Computed values

| Crystal | Space group | System | Functional | Remark | Result |
|---|---|---|---|---|---|
| trigonal Sc3GaCN | P-3m1, #164 | - | r2SCAN | - | electronic density of states near the Fermi level (within about 0.4 eV) 0.544 states/eV per atom |
| cubic TaCo2Al | Fm-3m, #225 | As on the Al site, 1 of 8 replaced | LDA | - | electronic density of states near the Fermi level (within about 0.4 eV) 0.800 states/eV per atom; electron spin polarization in an energy window around E_F -16.45 %; total magnetization of the cell 12.29 Bohr magnetons; largest single-site spin moment (m_max) 0.739 Bohr magnetons |
| orthorhombic La2ScPd4Sb3 | C222, #21 | Y on the La site, 1 of 6 replaced | r²SCAN+SOC | - | electronic density of states near the Fermi level (within about 0.4 eV) 0.474 states/eV per atom |
| TaNb3Rh12 | Im-3m | - | PBEsol | - | electronic density of states near the Fermi level (within about 0.4 eV) 0.614 states/eV per atom; formation energy referenced to the Pm-3m phases of TaRh3 and NbRh3 0.455 meV/atom |
| monoclinic IrPd3Ge2Si2 | Pm, #6 | Bi on the Ge site (site 1 of 2), 1 of 8 replaced | r²SCAN-L | - | electronic density of states near the Fermi level (within about 0.4 eV) 0.282 states/eV per atom |
| ScRhCu2 | P4/mmm | Fe substituting for Rh, 1 in 8 | PBEsol | - | electronic density of states near the Fermi level (within about 0.4 eV) 0.239 states/eV per atom |
| YAuSi | P-6m2 | neutral Si vacancy, 36-atom cell | HSE12s | - | electronic density of states near the Fermi level (within about 0.4 eV) 0.437 states/eV per atom |
| A15 V3Sn | Pm-3n, #223 | - | optB88-vdW | - | electronic density of states near the Fermi level (within about 0.4 eV) 1.413 states/eV per atom |
| monoclinic Ag7Cu2 | C2/m, #12 | neutral Ag vacancy (site 2 of 4), 36-atom simulation cell | HSE06 | - | electronic density of states near the Fermi level (within about 0.4 eV) 0.240 states/eV per atom |
| tetragonal Mg2Rh5B2Ge | P4/mbm, #127 | Al on the Ge site, 1 of 4 replaced | HISS | - | electronic density of states near the Fermi level (within about 0.4 eV) 0.141 states/eV per atom |
| hexagonal Ca2Pd6Ge3 | P-62m, #189 | - | PBEsol | - | electronic density of states near the Fermi level (within about 0.4 eV) 0.469 states/eV per atom; G_H 34.62 GPa; Young's modulus (Voigt–Reuss–Hill average) 93.80 GPa; elastic modulus C11 136.2 GPa; elastic modulus C12 79.04 GPa; elastic modulus C13 95.99 GPa |
| trigonal Nb6FeSn2 | P31m, #157 | neutral Sn-on-Nb antisite (14-fold site), 27-atom simulation cell | HSEsol | - | electronic density of states near the Fermi level (within about 0.4 eV) 0.508 states/eV per atom |
| tetragonal Hf2ZrTiN4 | P4/mmm, #123 | Pb on the Zr site, 1 of 4 replaced | r2SCAN | - | electronic density of states near the Fermi level (within about 0.4 eV) 0.341 states/eV per atom |
| tetragonal Y3Pt12Ga | P4/mmm, #123 | neutral H at an interstitial site, 32-atom simulation cell | r2SCAN | - | electronic density of states near the Fermi level (within about 0.4 eV) 0.545 states/eV per atom |
| tetragonal Rh2PdZn9 | P4/mmm, #123 | neutral Pd vacancy, 48-atom simulation cell | PBEsol | - | electronic density of states near the Fermi level (within about 0.4 eV) 0.363 states/eV per atom |
| rhombohedral Mo2Co2Ni3Si8 | R3m, #160 | Ge on the Si site (site 6 of 8), 1 of 24 replaced | HSE06 | - | electronic density of states near the Fermi level (within about 0.4 eV) 0.309 states/eV per atom |
| monoclinic Ca2CuGe2 | C2/m, #12 | Ta on the Ca site (11-fold site), 1 of 12 replaced | rev-vdW-DF2 | - | electronic density of states near the Fermi level (within about 0.4 eV) 0.337 states/eV per atom |
| monoclinic Mg2YIn3 | C2/m, #12 | Zn on the In site (next to 4 In, 4 Mg and 4 Y), 1 of 18 replaced | r2SCAN | - | electronic density of states near the Fermi level (within about 0.4 eV) 0.377 states/eV per atom |
| WTi8CrC10 | C2/m | neutral Ti vacancy (site 2 of 4), 40-atom cell | r2SCAN | - | electronic density of states near the Fermi level (within about 0.4 eV) 0.279 states/eV per atom; electron spin polarization in an energy window around E_F 11.44 %; total magnetization of the cell 3.578 Bohr magnetons; largest single-site spin moment (m_max) 2.035 Bohr magnetons |
| tetragonal RuIr6Ni | P4/mmm, #123 | neutral Ru-on-Ni antisite, 32-atom simulation cell | HSEsol | - | electronic density of states near the Fermi level (within about 0.4 eV) 0.736 states/eV per atom |
| Zr7As4 | P-1 | - | HSE06 | - | electronic density of states near the Fermi level (within about 0.4 eV) 0.504 states/eV per atom |
| tetragonal GdMnSi | P4/nmm, #129 | - | r2SCAN | - | electronic density of states near the Fermi level (within about 0.4 eV) 0.760 states/eV per atom; electron spin polarization in an energy window around E_F -26.10 %; largest single-site spin moment (m_max) 7.287 Bohr magnetons |
| tetragonal TaMo2 | I4/mmm, #139 | - | optB88-vdW | - | electronic density of states near the Fermi level (within about 0.4 eV) 0.493 states/eV per atom |
| Co8NiB2Si4 | I-42m | neutral Co-on-B antisite, 30-atom cell | MS0 | - | electronic density of states near the Fermi level (within about 0.4 eV) 0.327 states/eV per atom; electron spin polarization in an energy window around E_F 14.40 %; total magnetization of the cell 16.16 Bohr magnetons; largest single-site spin moment (m_max) 1.698 Bohr magnetons |
| Mg4RhPd2Ag | R-3m | neutral Ag-on-Pd antisite, 32-atom cell | sX-LDA | - | electronic density of states near the Fermi level (within about 0.4 eV) 0.342 states/eV per atom |
| tetragonal RuSn2 | I4/mcm, #140 | Be on the Sn site, 1 of 16 replaced | LDA | - | electronic density of states near the Fermi level (within about 0.4 eV) 0.648 states/eV per atom |
| monoclinic In5Sn2Bi4 | P2/m, #10 | - | PBEsol | - | electronic density of states near the Fermi level (within about 0.4 eV) 0.516 states/eV per atom |
| trigonal In2Ga2N3As | P3m1, #156 | - | r2SCAN | - | electronic density of states near the Fermi level (within about 0.4 eV) 0.064 states/eV per atom |
| tetragonal Ti4Ru2NiAl9 | P4mm, #99 | neutral Ru vacancy (site 1 of 2), 32-atom simulation cell | PBEsol | - | electronic density of states near the Fermi level (within about 0.4 eV) 0.693 states/eV per atom |
| monoclinic SrMg6La5 | C2/m, #12 | neutral Mg vacancy (next to 6 La, 6 Mg and 2 Sr), 24-atom simulation cell | r²SCAN+SOC | - | electronic density of states near the Fermi level (within about 0.4 eV) 1.055 states/eV per atom |
| orthorhombic ScNi2Ge3 | Fmmm, #69 | Co on the Ni site (5-fold site), 1 of 8 replaced | PBEsol | doubtful: it relaxed to a cell whose proportions differ from the given one's by over 8% | electronic density of states near the Fermi level (within about 0.4 eV) 0.544 states/eV per atom |
| cubic Laves phase UIr2 | - | La on the U site, 1 of 8 replaced | LDA | - | electronic density of states near the Fermi level (within about 0.4 eV) 1.688 states/eV per atom; electron spin polarization in an energy window around E_F 24.60 %; largest single-site spin moment (m_max) 0.920 Bohr magnetons |